Simulation summary

1. bare Ir(111) surface, band of the rock of CH3 bonded to N (mixed with the antisymmetric deformation of CH3 bonded to N; the highest in wavenumber of 3 such; 4 modes per cell) at the reacting site after the step Ti(NMe2)4 → Ti(NMe2)3* + NMe2*, 1.0 nm² surface cell: rev-vdW-DF2 (remark: such values missed their lab check in r2SCAN+rVV10; the product may have lower forms) ω_harm (intensity-weighted mean) 1221 cm⁻¹
2. clean (10-10) surface of GaN, C atom (in C2H6N; bonded to 3 H and N; one of 2 alike) of reacted SiH(NMe2)3 (split into C4H13N2Si (on Ga and N) and C2H6N (on Ga)), θ = 1.01 nm⁻²: HSE06 ΔSCF on r2SCAN+rVV10 geometries (remark: not checked against measurements; other products may be lower) C 1s XPS chemical shift vs. gas-phase SiH[N(CH3)2]3 (C bonded to 3 H and N) -1.03 eV
3. Al2SbAs (P-4m2, #115), substitutional Cu on the Al site, alloy with ordered site occupancies: DD-RSH-CAM (remark: this method missed its lab check) max. stable charge state q 0.00 e, minimum stable charge state -2 e
4. amine-functionalized monoclinic HfO2(001) bearing 3.8 bridging NH2 and 3.8 bridging OH groups per square nanometer, O atom (in OH; bonded to H, and to 2 Hf of the surface) of reacted H2O (split into OH (on Hf) and H (on N)), θ = 0.95 nm⁻²: HSE06 ΔSCF on r2SCAN+rVV10 geometries (remark: its lab check passed, but had no case like this; the surface is metastable, as it has a lower form; other products may be lower) BE(O 1s) relative to E_vac of the surface prior to adsorption (single-line experimental calibration) 535.88 eV, O 1s chemical shift referenced to the substrate's own O 1s line 1.19 eV
5. second transition state for Hf–O bond breaking in HfO2 wet etching by aqueous F⁻ (cluster model Hf(OH)F2-OHf(OH)3), 3 further explicit waters, etchant at 1 mol/L, a path on which the metal first binds the new group; at this point: Hf-O breaks: B3LYP-D4/C-PCM interatomic distance r(Hf-O) for the bond to the departing group 3.331 Å, imag. freq. (abs. value) 66 cm⁻¹
6. hafnium (Hf) (P6_3/mmc, #194), Mn diffusing interstitially: PBEsol on r2SCAN geometries (remark: not checked against measurements; activation energies built on it missed their lab check) E_m along [001] 0.12 eV, migration barrier in all three dimensions 0.35 eV
7. stepped Rh(100) surface with a single Ta adatom at a close-packed step: transition-state theory on RPBE with PBEsol's prefactor (remark: the same calculation in r2SCAN+rVV10 missed its lab check on barriers) per-path rate constant for hopping along the foot of the step at 25 °C 0.030 s⁻¹, per-path rate constant for hopping along the foot of the step at 100 °C 20 s⁻¹, per-path rate constant for hopping along the foot of the step at 250 °C 33000 s⁻¹, per-path rate constant for hopping along the foot of the step at 400 °C 2e+06 s⁻¹
8. pristine Au(111), ordered monolayer of the alcohol C18H38O (R-OH → RO* + ½ H2, R = octadecyl), 1-molecule cell, 4.58 molecules/nm²: optB88-vdW on rev-vdW-DF2 geometries (remark: not checked against measurements; noisy by about 0.05 eV; without the herringbone reconstruction) work function of the unfunctionalized surface 5.48 eV
9. 3-atom Mo cluster on the bare m-WO3(001) surface, minimum-energy surface-parallel geometry: r2SCAN+rVV10 (remark: may include a change of the surface itself; an atom lies within the surface) minimum Mo–Mo distance within the cluster 2.42 Å, minimum distance to surface O atoms 1.95 Å, Bader net charge on the supported cluster (positive = electron-deficient) 3.94 e, total Hirshfeld spin moment of the cluster 0.9 μB, adhesion energy relative to the free cluster frozen in its supported geometry (positive = bound) 9.31 eV
10. pristine Pt(111), ordered monolayer of the sulfonic acid C4H10O3S (R-SO3H → RSO3* + ½ H2, R = butyl), 2-molecule cell, 4.28 molecules/nm²: rev-vdW-DF2 (remark: this kind of calculation missed its lab check; such changes were mostly too negative; includes a rearrangement of the surface) work function difference (coated minus uncoated) -1.38 eV
11. fragmentation of surface-bound AlH(CH3)2 into AlH(CH3) and CH3 adsorbates on Al-terminated RuAl(100) after preadsorption of 22.3 × 10¹⁴ Ru atoms/cm², supercell area of 1.07 nm²: harmonic transition-state theory on rev-vdW-DF2 (remark: this method missed its lab check on clean surfaces' barriers; a bond is so stretched that an adsorbate may be little more than its pieces; the program warned about an electronic state; the surface itself rearranges; the layer rearranges into a lower form than its reference; the layer has a lower arrangement that the search missed; the layer is metastable; further bonds break past the saddle) 300 °C reverse rate constant per site at unit coverages, log10(k/s⁻¹) 7.1
12. copper (Cu) (Fm-3m, #225), cleavage along a (100) plane doped with Zn at Cu sites, Γ_Zn = 3.92 nm⁻² (1 per 4 primitive 2D cells), cell charge q = 0, cut between atomic planes spaced by 1.79 Å, post-cleavage state with Zn on the geometry-optimized surface: r²SCAN Bader charge on Zn 0.19 e, closest Zn-Cu contact 2.528 Å, height of zinc relative to the outermost substrate atom 0.09 Å
13. the aqueous cleavage of the Y-O bond of YCl2(H2O)-OY(OH)2(H2O) (a cluster model of Y2O3) by H2O2 (keeping its O-O bond), 3 further explicit waters, etchant at 1 mol/L, a path on which the metal first binds the new group: ωB97M-V/C-PCM//B3LYP-D4 (remark: this method missed its lab check; the change with temperature is unreliable; the metal has fewer neighbors than in many solids, so may react far more easily than its film; the metal may hold too few waters; ωB97M-V's barriers on metals are below measured ones; forms with a further bridge, which can be much lower, were left out) decadic logarithm of the Eyring–Polanyi rate per bond in s⁻¹ at 80 °C with etchant at 1 mol dm⁻³ 3.8
14. titanium monosilicide (TiSi) (Pnma, #62), Fe interstitial defect: RPBE on r2SCAN geometries (remark: not checked against measurements) solution energy of Fe relative to bulk Fe 2.05 eV
15. reaction Co(acac)2(g) + 3 HCHO(g) → Co(s) + 3 C2H2(g) + 7 CO(g) + 7 H2(g), acac: acetylacetonate: optB88-vdW//rev-vdW-DF2 (remark: this method missed its lab check, putting depositions too far uphill) ΔE_el for the reaction 13.96 eV, Gibbs free energy of reaction at 200 °C and 1 bar partial pressure of each gas 3.20 eV, Gibbs free energy of reaction at 300 °C and 1 bar partial pressure of each gas 1.36 eV, Gibbs free energy of reaction at 400 °C and 1 bar partial pressure of each gas -0.50 eV
16. C (Fd-3m), Al on C's site next to interstitial C, charge 0, spin 1/2, about C1 symmetry, nucleus: C with 4 C at 1.49 to 1.55 Å, 2.24 Å from the atom with the most spin: r2SCAN on HSE06 geometries Voronoi spin population of the atom 0.031 electrons
17. amorphous form of In2O3, In atom (bonded to 6 O at 2.04 to 2.41 Å), pristine structure from quench run 5: r²SCAN (remark: such values missed their lab check, which had only other elements; a learned potential made the glass) quadrupole coupling constant C_Q of ¹¹⁵In -262 MHz, EFG tensor asymmetry 0.16
18. tetragonal SrTiO3 (I4/mcm), Ru on Ti's site, net spin 2 μB at charge 0 and 1 μB at charge -1: r2SCAN + one-dimensional multiphonon theory with HSE06 coupling (remark: depends on the cell's size; may include a distortion of the host itself; such values missed their lab check badly, and real capture can be far faster) direct multiphonon electron capture cross-section at room temperature, charge state 0 8.9e-15 cm²
19. aqueous [VO(H2PO4)(H3PO4)(OH)(H2O)2]⁺ ion, octahedral, singlet, ligand bound by 2 phosphoryl O, protonated at phosphoryl O ×5; ligand, in any protonation state: phosphate: ωB97M-V/SMD//B3LYP-D4 with 12 explicit outer waters net IAO charge on the outer-sphere waters 0.70 e
20. the reactant complex of the gas-phase addition Mo((CH3)3CN)2Cl2 + NH3 → Mo((CH3)3CNH)((CH3)3CN)(NH2)Cl2, singlet: r2SCAN-D4//ωB97X-D3(BJ) (remark: not checked against measurements) enthalpy minus the summed enthalpies of the isolated reactants, all at 298 K -62.8 kJ/mol
21. sapphire (alumina), substitutional Zr on the Al site, uncharged, spin moment 1 μ_B per defect, 1e20 defects per cm³: r2SCAN + T-matrix and Boltzmann transport (remark: this method missed its lab check; leaves out scattering by the defect's spin or reorientation) lattice thermal conductivity perpendicular to the c axis at room temperature 27.2 W m-1 K-1, κ_L ∥ c at room temperature 27.3 W m-1 K-1
22. amorphous ternary oxide containing indium and zinc in a mole ratio of 1 to 2, Zn atom (bonded to 5 O; 3.60 Å from the defect) at interstitial H (charge -1; as a hydroxyl; nearest metals Zn at 2.4 Å, Zn at 2.5 Å, In at 2.9 Å, Zn at 3.0 Å and In at 3.1 Å): r²SCAN (remark: not checked against measurements; a learned potential made the glass; it may ionize in a larger cell; metals trap two of the electrons, and in HSE06 such forms are almost never as stable as charge +1; includes a lasting rearrangement of the glass; without the cell's charged background, about 0.2 eV higher per unit of positive charge; with the core hole its sign may differ) initial-state Zn 1s core-level binding energy shift relative to the Zn average in the defect-free film -0.55 eV, initial-state ΔBE(Zn 1s) vs. the same atom without the defect -0.02 eV
23. fluorite calcium fluoride, pair made of a F self-interstitial and a vacancy on the Ca sublattice, lowest-energy structure taken separately for each charge: DD-r2SCAN (remark: the supercell may bias an open shell's anisotropy; not checked against measurements) sensitivity of the defect formation energy to biaxial tensile strain in the (001) plane, charge state -2, electron chemical potential at the VBM -181 meV/%, minimum ∂E_form/∂ε over orientations, uniaxial tension along [110] with lateral relaxation, charge state -2, Fermi level at E_v -70 meV/%, formation energy change per unit tensile strain under [110] uniaxial stress, highest value over orientations, q = -2, E_F at the valence band maximum -30 meV/%
24. SiO2 on 3C-SiC(001), mean line of the regular O atoms inside the amorphous SiO2 in a stack: PBEsol on HSE06 geometries (remark: one small model of the interface) site-to-site standard deviation of the initial-state O 1s binding energy shift 0.16 eV
25. amorphous GaF3, reaction Ga* + F* + HCOOH(g) → Ga(HCOO)* + HF(g) at a top Ga atom (originally bonded to 5 F), 1.39 nm² cell: r2SCAN+rVV10 (remark: not checked against measurements; one site of one small amorphous model) ligand uptake energy (negative = exothermic) -0.45 eV
26. A-lanthanum oxide, pair made of a vacancy on the O sublattice and substitutional Al on the La site, charge -2, spin 1, on the O site with 4 La at a mean 2.39 Å, about C1 symmetry, nucleus: La with 6 O at 2.38 to 2.85 Å, 3.92 Å from the atom with the most spin: PBEsol on HSE06 geometries (remark: the ground state is unsure; probably depends on the cell's size) Voronoi spin population of the atom 0.161 electrons
27. SiH3SiH2SiH2 on nickel-terminated δ-Ni2Si(100) (axes b < a < c) with a pre-existing PF3 coverage of 2.9 per nm², supercell area of 1.05 nm²: r2SCAN+rVV10//rev-vdW-DF2 (remark: the same calculation in rev-vdW-DF2 missed its lab check on clean surfaces; the layer rearranges into a higher form than its reference, and a lower one may exist; an adsorbate has partly split) energy of formation from SiH4(g) and H2(g) -3.19 eV, ΔΔE_ads vs. clean surface (positive = weaker binding) 0.97 eV
28. substitutionally Cl-doped Zn2SnO4 (P4122) (6.25% of O sites, 3.1×10²¹ cm⁻³), periodic array of neutral dopants, site beside 3 Zn and 1 Sn, at the undoped r2SCAN lattice, no spin-orbit coupling: r²SCAN (remark: the same calculation in HSE06 missed its lab check) theoretical shift in bandgap energy from the undoped to the doped crystal (host-like band edges) 0.047 eV
29. amorphous In-Ga oxide (In:Ga = 1:5), O atom (neighbours Ga at 1.81 Å (which has 4 O), Ga at 1.88 Å (5 O), In at 2.16 Å (5 O); 2.51 Å from the defect) at an O vacancy holding one H (charge -1; as H on metal; the missing O was bonded to 1 In and 2 Ga; nearest metals Ga at 1.3 Å, Ga at 2.0 Å, In at 2.2 Å, Ga at 3.5 Å and Ga at 3.6 Å): LAK ΔSCF on r2SCAN geometries (remark: not checked against measurements; a learned potential made the glass; metals trap two of the electrons, and in HSE06 such forms are almost never as stable as charge +1; without the cell's charged background, about 0.2 eV higher per unit of positive charge) XPS chemical shift ΔE_b of the O 1s level relative to its mean in the defect-free film -0.51 eV
30. amorphous indium gallium zinc oxide with an atomic ratio of In:Ga:Zn = 1:2:1, O atom (neighbours Ga at 1.82 Å (which has 4 O), Zn at 1.97 Å (4 O), In at 2.05 Å (5 O)), quenched, defect-free, sample ID 6, 1 eV broadening applied, energy calibrant: measured ZnO peak: r2SCAN with a full core hole (remark: not checked against measurements; a learned potential made the glass) cross section at the 1st of 2 maxima in the O K-edge NEXAFS spectrum 1.09 Mb, σ_peak (O K-edge, 2nd of 2 peaks) 0.68 Mb
31. oxygen vacancy in amorphous In–Ga–Zn–O (In:Ga:Zn = 4:1:1), N = 174 atoms, sample 7, E_F − E_CBM = 0, with respect to ½O2: HISS (remark: a learned potential made the glass; not checked against measurements) site-minimum formation energy, charge +2 2.42 eV
32. loss of CH2CHCH2 from Al(CH3CH(CH2)CH3)(CH2CHCH2)* to give Al(CH3CH(CH2)CH3)* and CH2CHCH2* on the Al-terminated (100) surface of NiAl: RPBE//rev-vdW-DF2 (remark: this method puts whole depositions too far uphill) Δ_rE for separately adsorbed species -0.97 eV